We ran HSE06 on r2SCAN geometries on the phosphorus vacancy in the core of the 90° P-core Shockley partial in InP (indium phosphide) in F-43m, No. 216 (Burgers vector 1/6⟨112⟩, line along ⟨110⟩, glide plane (111), core structure: glide set, with the double-period reconstruction, one defect per 16.7 Å of line) (remark: not checked against measurements; a neighbour fills the vacancy at the core or in the bulk) and found that its equilibrium charge state q at the dislocation core for E_F = E_VBM + E_g/2 is -1 e, its equilibrium charge state q in the bulk for E_F = E_VBM + E_g/2 is 1 e, its charge transition level ε(+3/+1) in the bulk, relative to the VBM is 0.28 eV and its charge transition level ε(+1/-1) in the bulk, relative to the VBM is 1.07 eV.
When interstitial B at the Frank partial of vacancy type in Si (silicon) in Fd-3m, No. 227 (Burgers vector 1/3⟨111⟩, line along ⟨110⟩, fault plane (111), core structure: 5/7 ring, with every atom fourfold, one defect per 15.4 Å of line) is calculated with HSE06 on r2SCAN geometries (remark: not checked against measurements), the equilibrium charge state q at the dislocation core for E_F = E_VBM + E_g/2 is -1 e, the equilibrium charge state q in the bulk for E_F = E_VBM + E_g/2 is 1 e, the ε(+1/0) − E_VBM,bulk at the core is 0.30 eV, the ε(0/-1) − E_VBM,bulk at the core is 0.48 eV and the charge transition level ε(+1/-1) in the bulk, relative to the VBM is 0.89 eV.